When C on O's site next to Ta on Hf's site in monoclinic HfO2 in P21/c (in its lowest form at each charge) is calculated with DFT-HSE06 (remark: its two charges lie on unlike sites or axes; not checked against measurements), the (-1/+2) transition level above the valence band is 2.66 eV, the pressure coefficient of ε(+2/-1) − E$_V$ is 3 meV/GPa and the pressure derivative of the (+2/-1) level depth below the conduction-band minimum is -2 meV/GPa.

When an O atom (neighbours Ga at 1.86 Å (which has 3 O), Zn at 2.00 Å (4 O), Zn at 2.05 Å (5 O), In at 2.13 Å (5 O); 3.58 Å from the defect) at an O vacancy holding one H (charge 0; as H on metal; the missing O was bonded to 1 In and 2 Ga; nearest metals Ga at 1.7 Å, Ga at 1.9 Å, In at 2.4 Å, Ga at 3.4 Å and Zn at 3.5 Å) in amorphous indium gallium zinc oxide with an atomic ratio of In:Ga:Zn = 1:4:1 is calculated with HSE06 on r2SCAN geometries (remark: not checked against measurements; a learned potential made the glass; it may ionize in a larger cell; this form is never the stable one in HSE06), the contact hyperfine parameter for O-17 is -74.8 MHz, the smallest-magnitude principal value of the ¹⁷O hyperfine tensor is -65.3 MHz, the ¹⁷O hyperfine principal value (intermediate in magnitude) is -66.0 MHz and the oxygen-17 principal hyperfine parameter A of largest magnitude is -93.0 MHz.